Within r²SCAN+D3(BJ)-ATM, neutral V(Ge) (5-fold site) in tetragonal Sr2Au4ZnGe3 [P-4m2, No. 115] (supercell of 30 atoms) is found to have an average DOS within approximately ±0.4 eV of the Fermi level of 0.384 states/eV per atom. A (100) surface slab of MgRuGa (ca. 10 Å thick, in the ordered crystal's own setting, outermost Ga sites occupied by Al) was studied in GGA-PBEsol, where its average DOS within approximately ±0.2 eV of the Fermi level equals 0.568 states/eV per atom.